Compound; Symmetry; Case; Functional; Calculated band gap [eV]; experiment
CaMgTl2; Fm-3m; -; MS2; 0.00; -
CaLiScIn; F-43m; -; SOGGA; 0.00; -
W2Ru3Al; P4/mmm; lattice parameters set to Ti2Ru3Al values; HSE12s+SOC; 0.00; -
YMo2Al4; I4/mmm; -; HSE06 hybrid DFT; 0.00; -
stannite copper cadmium tin selenide; -; -; HISS; 1.01; band gap = 0.89 eV (tetragonal)
Ga2Al2As3Sb; Cmm2; +1% strain applied along the [010] axis; DFT (PBEsol); 0.36; -
Rh2PtInB; P4/mmm; -; r2SCAN+rVV10; 0.00; -
FrInS2; C2/c; -; TASK; 4.19; -